Simulation summary

Within r²SCAN, SrCrO₄ (strontium chromate) (space group Cmcm) is found to have a number of 3d electrons per chromium atom in filled states of 3.9, an occupied Cr 3d band center relative to the valence band maximum of -3.54 eV, a number of 2p electrons per oxygen atom in filled states of 4.8 and an occupied O 2p band center relative to the valence band maximum of -1.93 eV. KAuAt₄O₁₂ (space group C2) was studied in r²SCAN, where its number of 3p electrons per potassium atom in filled states equals 6.0, its occupied K 3p band center relative to the valence band maximum equals -10.79 eV, its number of 5d electrons per gold atom in filled states equals 8.7, its occupied Au 5d band center relative to the valence band maximum equals -3.44 eV, its number of 6p electrons per astatine atom in filled states equals 2.0 and its occupied At 6p band center relative to the valence band maximum equals -5.07 eV. In₃Sn (space group Immm) was studied in r²SCAN, where its number of 5p electrons per tin atom in filled states equals 2.3 and its centroid of the occupied Sn 5p PDOS (EF = 0) equals -3.06 eV. Cs₃Cd₂SnF₉ (space group P-3m1) was studied in r²SCAN, where its number of 5p electrons per tin atom in filled states equals 0.7, its occupied Sn 5p band center relative to the valence band maximum equals -5.10 eV, its number of 2p electrons per fluorine atom in filled states equals 5.8 and its occupied F 2p band center relative to the valence band maximum equals -3.86 eV. Within r²SCAN, Nb₄FeSi (space group I422) is found to have a number of 4d electrons per niobium atom in filled states of 4.3, a centroid of the occupied Nb 4d PDOS (EF = 0) of -2.01 eV, a number of 3d electrons per iron atom in filled states of 6.7, a centroid of the occupied Fe 3d PDOS (EF = 0) of -2.40 eV, a number of 3p electrons per silicon atom in filled states of 2.9 and a centroid of the occupied Si 3p PDOS (EF = 0) of -3.57 eV. Within r²SCAN, Ba₂SrCaPt (space group P4/mmm) is found to have a number of 5p electrons per barium atom in filled states of 6.0, a centroid of the occupied Ba 5p PDOS (EF = 0) of -14.15 eV, a number of 5d electrons per platinum atom in filled states of 9.6 and a centroid of the occupied Pt 5d PDOS (EF = 0) of -2.96 eV. Within r2SCAN+rVV10, C9H14N3O10S3Tb (space group P-1) is found to have a number of 2p electrons per carbon atom in filled states of 2.2, an occupied C 2p band center relative to the valence band maximum of -5.41 eV, a number of 2p electrons per oxygen atom in filled states of 4.8, an occupied O 2p band center relative to the valence band maximum of -3.63 eV, a number of 3p electrons per sulfur atom in filled states of 3.8 and an occupied S 3p band center relative to the valence band maximum of -2.38 eV. Within r²SCAN, LaFeC (space group C2/m) is found to have a number of 5d electrons per lanthanum atom in filled states of 2.2, a centroid of the occupied La 5d PDOS (EF = 0) of -2.31 eV, a number of 4f electrons per lanthanum atom in filled states of 0.2, a centroid of the occupied La 4f PDOS (EF = 0) of -1.97 eV, a number of 3d electrons per iron atom in filled states of 6.7 and a centroid of the occupied Fe 3d PDOS (EF = 0) of -2.74 eV. Within r²SCAN, MgRh₆Ge₃P (space group P-6m2) is found to have a number of 3p electrons per phosphorus atom in filled states of 3.3 and a centroid of the occupied P 3p PDOS (EF = 0) of -5.80 eV. YPt₂Ga₃ (space group P6/mmm) was studied in r²SCAN, where its number of 4p electrons per gallium atom in filled states equals 2.3 and its centroid of the occupied Ga 4p PDOS (EF = 0) equals -4.19 eV. La₂NiIn₈ (space group P4/mmm) was studied in r²SCAN, where its number of 5d electrons per lanthanum atom in filled states equals 2.5, its centroid of the occupied La 5d PDOS (EF = 0) equals -2.28 eV, its number of 4f electrons per lanthanum atom in filled states equals 0.1, its centroid of the occupied La 4f PDOS (EF = 0) equals -1.20 eV, its number of 3d electrons per nickel atom in filled states equals 8.9 and its centroid of the occupied Ni 3d PDOS (EF = 0) equals -1.86 eV. Within r2SCAN+U, U₃F₁₂·H₂O (space group Cm) is found to have a number of 1s electrons per hydrogen atom in filled states of 0.3, an occupied H 1s band center relative to the valence band maximum of -7.96 eV, a number of 2p electrons per fluorine atom in filled states of 5.4 and an occupied F 2p band center relative to the valence band maximum of -4.59 eV. Within r²SCAN, ZrPt5Ga (space group P4/mmm) is found to have a number of 4p electrons per gallium atom in filled states of 2.4 and a centroid of the occupied Ga 4p PDOS (EF = 0) of -3.90 eV. Within r²SCAN, La6Mg23Te (space group Fm-3m) is found to have a number of 5p electrons per tellurium atom in filled states of 4.3 and a centroid of the occupied Te 5p PDOS (EF = 0) of -3.64 eV. Within r²SCAN, pyrite iridium dioxide is found to have a number of 5d electrons per iridium atom in filled states of 6.8, a centroid of the occupied Ir 5d PDOS (EF = 0) of -3.64 eV, a number of 2p electrons per oxygen atom in filled states of 4.8 and a centroid of the occupied O 2p PDOS (EF = 0) of -5.54 eV. Ag₂HgTcF₈ (space group P2/m) was studied in r²SCAN, where its number of 2p electrons per fluorine atom in filled states equals 5.6 and its occupied F 2p band center relative to the valence band maximum equals -4.55 eV. Within r²SCAN, Ho₃Co₄Ge₁₃ (space group Pm-3n) is found to have a number of 4p electrons per germanium atom in filled states of 2.6 and a centroid of the occupied Ge 4p PDOS (EF = 0) of -3.76 eV. Within r²SCAN, Y2ZnGe2 (space group C2/m) is found to have a number of 4p electrons per germanium atom in filled states of 3.3 and a centroid of the occupied Ge 4p PDOS (EF = 0) of -2.88 eV. Within r²SCAN, Ni₁₀GeB₃ (space group Fm-3m) is found to have a number of 2p electrons per boron atom in filled states of 2.8 and a centroid of the occupied B 2p PDOS (EF = 0) of -4.75 eV. CaPdCd₂ (space group Pnma) was studied in r²SCAN, where its number of 4d electrons per palladium atom in filled states equals 9.7, its centroid of the occupied Pd 4d PDOS (EF = 0) equals -2.99 eV, its number of 4d electrons per cadmium atom in filled states equals 10 and its centroid of the occupied Cd 4d PDOS (EF = 0) equals -9.06 eV. Within r²SCAN, Sc₃NiPd₂Sn₃ (space group P-62m) is found to have a number of 3d electrons per scandium atom in filled states of 1.8, a centroid of the occupied Sc 3d PDOS (EF = 0) of -2.32 eV, a number of 3d electrons per nickel atom in filled states of 8.9, a centroid of the occupied Ni 3d PDOS (EF = 0) of -2.34 eV, a number of 4d electrons per palladium atom in filled states of 9.3 and a centroid of the occupied Pd 4d PDOS (EF = 0) of -3.76 eV. Within r²SCAN, YZr2Sn (space group Cmcm) is found to have a number of 5p electrons per tin atom in filled states of 3.3 and a centroid of the occupied Sn 5p PDOS (EF = 0) of -2.16 eV. Lu(NH3)Cl3 (space group P-1) was studied in r2SCAN+rVV10, where its number of 1s electrons per hydrogen atom in filled states equals 0.4, its occupied H 1s band center relative to the valence band maximum equals -5.53 eV, its number of 3p electrons per chlorine atom in filled states equals 5.5 and its occupied Cl 3p band center relative to the valence band maximum equals -1.27 eV. La₂Co₄InGe₃ (space group P-4m2) was studied in r²SCAN, where its number of 5d electrons per lanthanum atom in filled states equals 2.3, its centroid of the occupied La 5d PDOS (EF = 0) equals -2.51 eV, its number of 4f electrons per lanthanum atom in filled states equals 0.2, its centroid of the occupied La 4f PDOS (EF = 0) equals -1.60 eV, its number of 3d electrons per cobalt atom in filled states equals 7.8 and its centroid of the occupied Co 3d PDOS (EF = 0) equals -2.20 eV. Within r²SCAN, Ba₂Al₂Ge₃ (space group C2/m) is found to have a number of 4p electrons per germanium atom in filled states of 3.5 and a centroid of the occupied Ge 4p PDOS (EF = 0) of -1.96 eV. La₂ScPt₃Al₄ (space group P-4m2) was studied in r²SCAN, where its number of 5d electrons per lanthanum atom in filled states equals 2.2, its centroid of the occupied La 5d PDOS (EF = 0) equals -2.26 eV, its number of 4f electrons per lanthanum atom in filled states equals 0.2, its centroid of the occupied La 4f PDOS (EF = 0) equals -1.82 eV, its number of 3d electrons per scandium atom in filled states equals 1.8 and its centroid of the occupied Sc 3d PDOS (EF = 0) equals -1.66 eV. Pu₂RuAg (space group P4/mmm) was studied in r²SCAN, where its number of 4d electrons per silver atom in filled states equals 9.7 and its centroid of the occupied Ag 4d PDOS (EF = 0) equals -5.03 eV. CaMg9Ag2 (space group I41/amd) was studied in r²SCAN, where its number of 4d electrons per silver atom in filled states equals 9.9 and its centroid of the occupied Ag 4d PDOS (EF = 0) equals -5.29 eV. Zr2Ti5Co2Ni (space group P4/mbm) was studied in r²SCAN, where its number of 3d electrons per nickel atom in filled states equals 8.8 and its centroid of the occupied Ni 3d PDOS (EF = 0) equals -2.60 eV. Within r²SCAN, U4RhGa12 (space group Im-3m) is found to have a number of 6d electrons per uranium atom in filled states of 3.0, a centroid of the occupied U 6d PDOS (EF = 0) of -3.05 eV, a number of 5f electrons per uranium atom in filled states of 2.9, a centroid of the occupied U 5f PDOS (EF = 0) of -0.81 eV, a number of 4d electrons per rhodium atom in filled states of 8.3 and a centroid of the occupied Rh 4d PDOS (EF = 0) of -2.77 eV. CsPaTe2Cl (space group P21/m) was studied in r2SCAN+rVV10, where its number of 5p electrons per cesium atom in filled states equals 6.0, its occupied Cs 5p band center relative to the valence band maximum equals -9.01 eV, its number of 6d electrons per protactinium atom in filled states equals 2.4, its number of 5f electrons per protactinium atom in filled states equals 1.8, its occupied Pa 5f band center relative to the valence band maximum equals -0.78 eV and its number of 5s electrons per tellurium atom in filled states equals 1.7. Within r²SCAN, Li₃Tb₂ErSe₆ (space group C2/m) is found to have a number of 5d electrons per terbium atom in filled states of 1.8, a number of 5d electrons per erbium atom in filled states of 1.8, a number of 4p electrons per selenium atom in filled states of 4.9 and an occupied Se 4p band center relative to the valence band maximum of -1.88 eV.